With PET-OMat-S (machine-learned potential), we obtain for AgBaP (space group I4_1md, tetragonal) an energy of formation of -0.71 eV per atom.

Calculations on MgSc2Zr (space group P4/mmm) with DFT-r2SCAN yield a lattice constant a of 3.279 Å, a lattice constant c of 8.853 Å, a density of 3.585 g/cm³ and a mean distance to the nearest neighbour of 3.195 Å.

With DFT-r2SCAN, we obtain for NiNb2Si2 (space group Immm, orthorhombic) (remark: without LO-TO splitting) a top optical phonon of 485 cm⁻¹.

Calculations on Zn2HgMgTe4 (space group I-42m, tetragonal) with DFT-r2SCAN yield a static permittivity of 11.8.

With HISS, we obtain for Ti2WHfSi4 (space group Pmm2, orthorhombic) a calculated band gap of 0.00 eV.

With DFT-PBEsol, we obtain for RuAl2 (space group Fddd) (at 8 GPa) (remark: without LO-TO splitting) a top optical phonon of 497 cm⁻¹.

Calculations on In3P2Sb (space group P3m1, trigonal) (using the In3P2As cell parameters) with DFT-HSE06 yield a calculated smallest direct gap of 0.268 eV.

Calculations on Pd2Pt (space group Cmcm, orthorhombic) with DFT-r2SCAN yield a longest distance from Pt to its first shell of neighbours of 2.801 Å.

With DFT-HSE06, we obtain for HgIn2SeTe3 (space group P1) a calculated band gap of 1.29 eV.

Calculations on MoNb3Ti4N4 (space group I4mm, tetragonal) with BEEF-vdW yield an energy of formation of -0.98 eV per atom.

With PBE0, we obtain for BiSAt (space group P2_1/m, monoclinic) a calculated smallest direct gap of 2.688 eV.

With DFT (LDA), we obtain for Sn2GeSi (space group P-6m2, hexagonal) a bulk modulus of 61 GPa.

Calculations on Ti2CSb (space group R-3m) with DFT-PBEsol yield a resistivity times mean free path, ρλ (mean over directions) of 8.254 10⁻¹⁶ Ω m², a resistivity times mean free path, ρλ (in the basal plane) of 6.654 10⁻¹⁶ Ω m², a resistivity times mean free path, ρλ (along c) of 15.90 10⁻¹⁶ Ω m², a Poisson's ratio (Hill average) of 0.363, a longitudinal speed of sound in a polycrystal of 5.536 km/s and a transverse speed of sound in a polycrystal of 2.569 km/s.

Calculations on Au2ZrSr (space group P4/mmm, tetragonal) with r2SCAN+SOC yield a volume of 23.4 Å³ per atom.

Calculations on Mg3Zn2O5 (space group I4/mmm) (+5.4% shear strain between [001] and [100]) with DFT-HSE06 yield a calculated band gap of 3.97 eV.

With DFT-HSE06, we obtain for Ni2SrSi2N (space group I4/mmm, tetragonal) (+1% uniaxial deformation along [100]) a lowest optical phonon at the zone centre (negative if imaginary) of 137.9 cm⁻¹.